{"formula": "A7 Sb", "case": "[1-100], [0001] shear strain component = +3.38%", "xc": "r²SCAN", "computed band gap E_g [eV]": 0.00, "experimental value": "unstrained Sb (amorphous): band gap 0.1 eV"}